When Mn2CrNpO8 in Cmm2, orthorhombic is calculated with r2SCAN+U, the sizes of spin moments (with spin-orbit coupling, Cr) is 2.28 μB and the sizes of spin moments (with spin-orbit coupling, Np) is 0.90 μB.
When K2PuOs3O12 in C2, monoclinic is calculated with r²SCAN, the mean Bader charge (K) is 0.92 e, the mean Bader charge (Pu) is 2.56 e, the mean Bader charge (Os) is 2.57 e and the mean Bader charge (O) is -1.01 e.
When Ba3Pt2 in R-3c, rhombohedral is calculated with r²SCAN, the net spin moment (with spin-orbit coupling) is 0.26 μB per formula unit.
We ran r²SCAN on K2In2SnO6 in C2/m, monoclinic and found that its field gradient Vzz (K) is -4.04 ×10²¹ V/m², its field gradient's asymmetry (K) is 0.12, its quadrupole coupling size (K) is 5.90 MHz, its highest NQR line (K) is 2.96 MHz, its field gradient Vzz (In) is 7.69 ×10²¹ V/m² and its field gradient's asymmetry (In) is 0.12.
When Sc2IrAl8 in P4/mmm, tetragonal is calculated with r²SCAN (remark: metallic, and in good metals electrons carry most of the heat), the bulk over shear modulus is 1.42, the longitudinal sound speed is 6.80 km/s, the transverse sound speed is 4.10 km/s, the mean sound speed is 4.53 km/s, the Debye temperature is 524 K and the minimum lattice thermal conductivity is 1.3 W/(m K).
When Ba2SrNbO6 in P21/c, monoclinic is calculated with r²SCAN, the plasma frequency is 0.55 eV, the rms Fermi velocity is 0.77 ×10⁵ m/s, the resistivity times mean free path is 134 ×10⁻¹⁶ Ω m², the lowest plasma frequency is 0.49 eV, the highest plasma frequency is 0.62 eV and the resistivity times mean free path along best axis is 108 ×10⁻¹⁶ Ω m².
We ran r2SCAN+rVV10 on Ge2SeS in R3m and found that its elastic constant (C11) is 78.6 GPa, its elastic constant (C12) is 22.7 GPa, its elastic constant (C13) is 19.1 GPa, its elastic constant (C33) is 14.5 GPa, its elastic constant (C44) is 9.0 GPa and its elastic constant (C14) is -3.2 GPa.
We ran r²SCAN on Ca6Pd5Ag in Cmmm and found that its absorption of a small sphere in water (400 to 700 nm) is 39 μm²/μm³ and its absorption of a small sphere in water (700 to 1350 nm) is 3.1 μm²/μm³.
When Na3Y3US8 in R-3m, rhombohedral is calculated with r²SCAN, the net magnetic moment is 0.0 μB per atom.
When CaPtZn4 in F-43m, cubic is calculated with r²SCAN, the electrons per atom (filled shells, Pt 5d) is 9.3, the band centre from the valence band top (filled shells, Pt 5d) is -3.43 eV, the electrons per atom (filled shells, Zn 3d) is 10 and the band centre from the valence band top (filled shells, Zn 3d) is -8.17 eV.
When CrVS3 in R-3, rhombohedral is calculated with r²SCAN, the electron mass (in the ab plane) is 5.1 m_e and the electron mass (along c) is 2.7 m_e.
We ran r²SCAN on Pt2AgZn in R-3m, rhombohedral and found that its permittivity at 633 nm (ε1) is -7.1 and its permittivity at 633 nm (ε2) is 13.
When AuSn in Pnma, orthorhombic is calculated with r²SCAN, the unscreened plasma energy of free electrons is 7.81 eV, the least unscreened plasma energy over polarisations is 7.71 eV, the lowest plasmon is 11.42 eV, the plasmonic quality −ε1/ε2 at 633 nm is 0.79, the sunlight absorbed by an opaque piece is 20 % and the daylight through a 10 nm film is 15 %.
When SrMg3Pd2 in P6/mmm, hexagonal is calculated with r²SCAN, the electrons per atom (filled shells, Pd 4d) is 9.7 and the band centre from the Fermi level (filled shells, Pd 4d) is -3.03 eV.
When Fr2ThI6 in Fm-3m is calculated with r2SCAN+rVV10, the mean Bader charge (Fr) is 0.85 e, the mean Bader charge (Th) is 2.23 e and the mean Bader charge (I) is -0.66 e.
We ran r²SCAN on Ni12Al3Sn in P4/mmm and found that its plasma frequency is 3.32 eV, its rms Fermi velocity is 3.01 ×10⁵ m/s, its resistivity times mean free path is 16.6 ×10⁻¹⁶ Ω m², its lowest plasma frequency is 2.94 eV, its highest plasma frequency is 3.49 eV and its resistivity times mean free path along best axis is 14.8 ×10⁻¹⁶ Ω m².
When TiMn2P12 in C2/c, monoclinic is calculated with HSE, the computed band gap is 0.5 eV.
When Fr4CdBi2 in R-3m, rhombohedral is calculated with r2SCAN+rVV10, the distance to the next valence band is 0.28 eV.
When Rb2Na4Be2O5 in P42/mnm, tetragonal is calculated with r2SCAN shifted to the HSE06 gap, the onset of direct absorption at 1 per μm is 4.62 eV, the computed onset above band gap is 0.48 eV, the onset of direct absorption at 10 per μm is 5.90 eV, the direct absorption at 589 nm is 0.00 per μm and the efficiency of an ideal solar cell 0.5 μm thick by direct absorption is 0.0 %.
When Tl2Se in P-3m1 is calculated with r2SCAN+rVV10, the interband onset is 1.05 eV, the sunlight absorbed by an opaque piece is 57 %, the daylight through a 10 nm film is 28 %, the width of hyperbolic range is 0.00 eV and the mean interband ε2 from 800 to 2500 nm is 2.2.
When Ca5Mg2 in R-3m is calculated with r²SCAN, the plasma frequency is 3.37 eV, the rms Fermi velocity is 4.31 ×10⁵ m/s, the resistivity times mean free path is 20.4 ×10⁻¹⁶ Ω m², the lowest plasma frequency is 3.15 eV, the highest plasma frequency is 3.76 eV and the resistivity times mean free path along best axis is 18.1 ×10⁻¹⁶ Ω m².
We ran r2SCAN shifted to the HSE06 gap with spin–orbit coupling on LiBiSeS in R3m, rhombohedral and found that its refractive index at 589 nm (across c) is 4.31 and its refractive index at 589 nm (along c) is 3.89.
We ran r2SCAN+rVV10 on Tl2MnZr2Te6 in C2/m, monoclinic and found that its energy above hull is 31 meV/atom, its cohesive energy is 3.95 eV/atom, its density is 6.55 g/cm³ and its formation energy with spin-orbit coupling is -0.721 eV/atom.
We ran r2SCAN+U on Ba2CuF6 in Cmce, orthorhombic and found that its formation energy is -3.5 eV per atom.